With rev-vdW-DF2, we obtain for dissociation of adsorbed cyclo[C(CH$_3$)CH(O)CHCHCH] into cyclo[C(CH$_3$)CH(O)CHCCH]* and H* on Ir(100) a stretched C-H bond length in the TS geometry (bond breaking) of 1.60 Å, an abs(ν$_{imag}$) at the TS, rigid slab of 908 cm-1, a net Bader charge of the adsorbate at the transition state of -0.69 e and a zero-point energy correction to the forward activation energy of -0.20 eV.